Computed values

one Hf atom replacing one Si atom 0.4 Å under the Si-terminated (101̄2) face of TaSi₂ | RPBE on rescaled rev-vdW-DF2 geometries (remark: the same calculation in rev-vdW-DF2 missed its lab check on pure metals) | substitutional energy of Hf at the Si site (μ_Hf and μ_Si from the pure solids): 0.83 eV | E_segr from a like site at 4.2 Å depth to this site (negative if exothermic): -0.76 eV
zinc-blende GeSi (F-43m), Ca on Ge's site | DFT-HSE06 (remark: a further charge may be stable) | upper limit of the stable charge-state range: 0.00 e | minimum stable charge q_min: -2 e
the reaction SiH* → H* + Si* on Ni/Si-terminated NiSi(111) | r2SCAN+rVV10//rev-vdW-DF2 (remark: the same calculation in rev-vdW-DF2 missed its lab check) | ETS − EIS, with the adsorbed reactant as initial state: 0.56 eV
gallium nitride (GaN), Bi on the Ga site (BiGa), uncharged defects, concentration 1×10^20 cm^-3 | HSE06 (partly with r2SCAN force constants) + T-matrix and Boltzmann transport (remark: the same calculation in r2SCAN missed its lab check) | mean phonon-defect scattering rate at 1 THz (force-constant perturbation only): 0.44 ns⁻¹ | mean phonon-defect scattering rate at 1.5 THz (force-constant perturbation only): 2.9 ns⁻¹ | mean phonon-defect scattering rate at 2 THz (force-constant perturbation only): 16 ns⁻¹ | mean phonon-defect scattering rate at 3 THz (force-constant perturbation only): 210 ns⁻¹ | mean phonon-defect scattering rate at 4 THz (force-constant perturbation only): 80 ns⁻¹ | mean phonon-defect scattering rate at 6 THz (force-constant perturbation only): 39 ns⁻¹
CH₃CH(ads) → CH₃(ads) + CH(ads) on RhSi(011) with Si termination, MnP structure type, axes b < a < c | rev-vdW-DF2 | r‡(C–C), breaking bond: 2.00 angstrom | modulus of the imaginary harmonic frequency of the transition structure on a rigid slab: 462 1/cm | net charge on the adsorbate at the saddle point (Bader partitioning): -0.79 e | ZPE correction to the forward barrier: -0.11 eV
the reaction C2H2* → CHC* + H* on Al/Ni-terminated NiAl(110) precovered with 12.8 Al per nm², 0.94 nm² cell | optB88-vdW//rev-vdW-DF2 (remark: the same calculation in rev-vdW-DF2 missed its lab check on clean surfaces' barriers; the barrier may be too high, as the path starts above the reactants' lowest state) | ETS − EIS, with the adsorbed reactant as initial state: 1.46 eV | saddle-point energy with respect to the gaseous reactant: -0.46 eV | transition-state energy relative to that on the clean surface, both referenced to the gas phase: 0.14 eV
gas-phase reaction ZnCl2 + H2O → ZnCl(OH) + HCl | CCSD(T)//ωB97M-V (remark: not checked against measurements; the saddle lies below the separated products; the barrier from the reactants' complex may be much higher) | one-step enthalpic barrier at 298 K, measured from the isolated reactants: 50.5 kJ/mol
the gas-phase reaction CH3CH(CH3)NCHCH3 → CH3CHCH2 + CH3CHNH | r2SCAN+rVV10//PBE0-D3(BJ) (remark: not checked against measurements) | reaction enthalpy ΔrH at T = 298 K: 97.8 kJ/mol
bare Co(0001), reaction Ru(dmbd)(CO)3 → C9H9O3Ru* + H* (by C-H scission; Ru(dmbd)(CO)3 = tricarbonyl(2,3-dimethylbutadiene)ruthenium), 0.84 nm² cell | rev-vdW-DF2//r2SCAN+rVV10 (remark: not checked against measurements) | ΔE_rxn (separated reactants → adsorbed products): -2.51 eV
bare Si(100) in the p(2×2) buckled-dimer reconstruction, surface Si atom (bonded to 3 Si, and to C of the adsorbate; 0.3 Å below the adsorbate-free surface's top heavy atom; one of 4 alike) beside intact adsorbed thiophene, adsorbed at a surface density of 0.85 × 10¹⁴ per cm² | r2SCAN on r2SCAN+rVV10 geometries | atoms-in-molecules (AIM) charge on Si in the ground state: 0.65 e | final-state Bader charge of Si, including the core-hole charge: -0.78 e | max–min spread in initial-state Si 2p3/2 chemical shifts among like atoms: 0.11 eV
bare Cu(111), reaction Hf(NEtMe)4 → C12H31HfN4* + H* (by C-H scission; Hf(NEtMe)4 = tetrakis(ethylmethylamido)hafnium) at a full inhibitor layer of pyridine (bound by pyridine → C5H4N* + ½ H2; 4.7 per nm²), 1.48 nm² cell, gas at 10 Pa | transition-state theory on r2SCAN+rVV10 (remark: not checked against measurements; a higher saddle may lie on the way; the inhibitors move aside, over an unknown barrier; with estimated vibrations) | Arrhenius parameter Ea for the rate constant from the adsorbed state at 250 °C: 2.50 eV | log10(ν / s⁻¹) of the reaction out of the adsorbed state at 250 °C: 12.4 | log10 of the rate constant from the adsorbed state in s⁻¹ at 250 °C: -11.7 | log10 of the reverse rate constant in s⁻¹ at 250 °C: 9.4 | log10 of the reactive sticking coefficient at 250 °C: -26.2
a-InGaZnO₄ (low density, 4.75 g/cc), O atom (bonded to 2 In and 1 Zn at 1.97 to 2.15 Å), quenched structure 3, no defects | DFT-r2SCAN (remark: such values missed their lab check; a learned potential made the glass) | ¹⁷O NMR quadrupolar coupling parameter C_Q: 6.44 MHz | asymmetry parameter of the nuclear quadrupole interaction: 0.55
wurtzite AlN with Mg and Zr substituting for 25% and 25% of all cations, respectively, and occupying entire [0001] cation columns, fully relaxed Al₂₄Mg₁₂Zr₁₂N₄₈ supercell, single-domain | r2SCAN+rVV10 (remark: this method missed its lab check) | piezoelectric tensor component d33: 22.9 pm/V | piezoelectric tensor component d31: -8.2 pm/V | piezoelectric tensor component d15: -2.3 pm/V | clamped-film piezoelectric coefficient d33,f along c: 13.60 pm/V
HF-induced Si–Si bond breaking in the water-solvated silicon model cluster SiH₃-SiH₃, 3 additional explicit H₂O, etchant at 1 mol L⁻¹, associative reaction path | ωB97M-V/SMD//B3LYP-D4 (remark: this method missed its lab check; the change with temperature is unreliable) | ΔG‡ at 80 °C (maximum rise in G from the reactants or any prior minimum): 116.7 kJ/mol | common logarithm of the transition-state theory (TST) rate per bond per second in 1 molar etchant at 80 °C: -4.4
clean Mo(110), reaction Hf(NMe2)4 → C8H23HfN4* + H* (by C-H scission; Hf(NMe2)4 = tetrakis(dimethylamido)hafnium) at a full inhibitor layer of (dimethylamino)trimethylsilane (bound by SiMe3(NMe2) → SiC5H14N* + ½ H2; 2.0 per nm²), 1.54 nm² periodic slab model | r2SCAN+rVV10 (remark: an unconfirmed saddle; the inhibitors move aside, over an unknown barrier) | q_Bader of the reacting Mo atom at the transition state: 0.20 e | q_Bader of the reacting C atom at the transition state: 0.24 e | q_Bader of the reacting H atom at the transition state: -0.22 e
IrSi (Pnma), free-standing 0.62 nm diameter [100] nanowire, 12 atoms per repeat, as Ir6Si6 | DFT-r2SCAN (remark: this method missed its lab check on elements' work functions; magnetic here, unlike the bulk, perhaps spuriously) | work function Φ: 4.89 eV